Task: estimate the HSE06 ΔSCF on r2SCAN geometries result for Cd on Zr's site in monoclinic ZrO2 [P21/c] (charge -2, atom: Zr with 7 O at 1.96 to 2.31 Å, 3.9 Å from the defect) (remark: such values missed their lab check, which had only other elements).
Answer: core-level Zr 3d binding-energy shift (relative to the perfect crystal) -0.56 eV

Q: What does PBEsol ΔSCF on HSE06 geometries give for a Zr atom (bonded to 7 O at 1.99 to 2.60 Å; 2.4 Å from the defect's centre; 3.9 Å into the orthorhombic Hf0.5Zr0.5O2 from the interface) at an O vacancy (charge +2; 1.8 Å into the orthorhombic Hf0.5Zr0.5O2 from the interface) in a stack of o-Hf0.5Zr0.5O2(100) on a-SiO2 (remark: atoms' shifts narrowly missed their lab check; one small model of the interface; the alloy is an ordered stand-in)?
A: The core-level Zr 3d binding-energy shift (relative to the same atom without the defect) is 0.22 eV, the initial-state part of the Zr 3d shift (relative to the same atom without the defect) is 0.21 eV and the final-state (screening) part of the Zr 3d shift (relative to the same atom without the defect) is 0.01 eV.